DFT results

zirconium ruthenium palladium silicide (Zr2Ru3PdSi3) [Amm2] was studied in PBEsol, where its cell volume per atom equals 15 Å3/atom.
The (100) facet of barium copper phosphide (BaCu2P2) [P4/nmm] (slab thickness = 8.5 Å) was studied in r2SCAN+D3(BJ), where its electron work function equals 3.9 eV.
Within PBEsol, the Ba-Zn-Ga compound Ba5Zn4Ga [P4/mmm] is found to have a cell volume per atom of 32 Å3/atom.
The (110) surface of ZrTi2Mn [P4/mmm] (6.4 Å film) was studied in LDA, where its electron work function equals 4.3 eV.
Zn3CdSTe3 [R3m] was studied in Stillinger-Weber (force field), where its cell volume per atom equals 27 Å3/atom.
Within PBEsol+DMFT, a thin (100)-oriented layer of FeGe2 (iron digermanide) (thickness ~9 Å, Si replacing the outermost Ge atoms) is found to have a largest long-lived d-shell local moment in the paramagnetic state of 1.002 μ_B, a maximum short-time (τ = 0) d-shell moment of 1.937 μ_B and a quasiparticle mass enhancement of 2.066.
Within HSE06, the (100) facet of YCuBC [P4/nmm] (slab thickness = 3.5 Å) (remark: doubtful) is found to have an electronic density of states near the Fermi level (within about 0.2 eV) of 0.285 states/eV per atom.
The neutral point defect Al_Co in Rh-Co-Al compound Rh2CoAl4 [P4/mmm] (vs. pure elements, 28 atoms/cell) was studied in MS1 (remark: doubtful: it includes the strain energy of another functional's geometry), where its E_f equals 1.4 eV.